| Compound | Space group | Case | Functional | Os Mössbauer isomer shift with respect to the ¹⁸⁹Ir source [mm/s] | Os quadrupole interaction eQV_zz [mm/s] | Electric field gradient V_zz at Os [×10²¹ V/m²] | η_Q(Os) |
|---|---|---|---|---|---|---|---|
| AcOsSi2 | P21/m | 189Os Mössbauer effect | r²SCAN | -0.01 | -7.93 | -11.1 | 0.34 |
| YOs4P12 | Im-3 | 189Os Mössbauer spectrum | r²SCAN | -0.05 | 15.72 | 22.1 | 0.00 |
| Zr2OsPtBi2 | I-42d | 189Os Mössbauer effect | r²SCAN | 0.15 | 0.67 | 0.95 | 0.00 |
| CsCoOsP2 | I-4m2 | 189Os Mössbauer effect | r²SCAN | -0.29 | 12.81 | 18.0 | 0.00 |
| PuOs4P12 | Im-3 | 189Os Mössbauer effect | r²SCAN | -0.05 | 12.45 | 17.5 | 0.08 |
| LuNiOsSi2 | I-4m2 | 189Os Mössbauer effect | r²SCAN | -0.19 | -5.05 | -7.09 | 0.00 |
| La2Os2Ge2C | C2/m | 189Os Mössbauer spectrum | r²SCAN | -0.28 | -9.46 | -13.3 | 0.41 |
| LaOs2Si2 | I4/mmm | 189Os Mössbauer effect | r²SCAN | 0.15 | 14.37 | 20.2 | 0.00 |
| Y2OsB6 | Pbam | 189Os Mössbauer effect | r²SCAN | 0.06 | 3.96 | 5.56 | 0.88 |